DFT results

1. Ir(MeCp)(cod) adsorbed on Ir(111) precovered with 3.7 NH per nm², 1.61 nm² cell, cod: 1,5-cyclooctadiene: rev-vdW-DF2 (remark: the layer has a lower arrangement that the search missed; the search may have missed a lower arrangement of the layer) longest Ir-C bond length in the adsorbate 2.29 Å, longest C–C bond in the adsorbed species 1.54 Å